Simulation summary

compound; space group; system; functional; remark; activation energy of diffusion at a fixed vacancy concentration [eV]
HfN; Fm-3m; Be migration by the vacancy mechanism, on Hf's site, paired with a vacancy of Hf; PBEsol on r²SCAN geometries; the same calculation in r2SCAN missed its lab check; 3.26
orthorhombic NiSi; Pnma, No. 62; Ir diffusion by exchange with a vacancy, Ir_Si + V_Si start, lowest-energy pair with Ir on the Ni site, axes b < a < c; optB86b-vdW on r²SCAN geometries; the same calculation in r2SCAN missed its lab check; 0.56